DFT results

According to r2SCAN+rVV10, the band of the Si-O stretch of OH bonded to Si (mixed with the motion of the slab's own bonds; 4 modes per cell) at the reacting site after the step O-HfCl3* + glycol → O-HfCl2(OCH2CH2OH)* + HCl (earlier: HfCl4 binds at O-H and loses Cl as HCl) on (101) surface of α-cristobalite SiO$_2$ with 4.9 Q³ silanols/nm² (cell area 1.6 nm²) (remark: such values missed their lab check in r2SCAN+rVV10; the product may have lower forms) has a harmonic wavenumber (intensity-weighted mean) of 969 cm-1 and a harmonic wavenumber with D in place of H of 952 cm-1.